ωB97M-V/SMD//B3LYP-D4 gives the transition state in the aqueous cleavage of the Al-O bond of AlCl2(H2O)-OAl(OH)2(H2O) (a cluster model of Al2O3) by acid hydrolysis with H3O⁺ (3 further explicit waters, etchant at 1 mol/L, hydrolysis; at this point: Al-O breaks) a Wiberg index of the scissile Al–O bond to the leaving group of 0.08, a partial charge on the central Al from IAO population analysis of 1.23 e and a q_IAO(leaving O) of -0.90 e.